Calculated properties

α-cristobalite SiO2(001), 5.3 Å thick layer
functional: HSE06
calculated E_g: 4.98 eV
measured: bulk SiO2 (amorphous, fused silica): band gap 9.0 eV (298 K)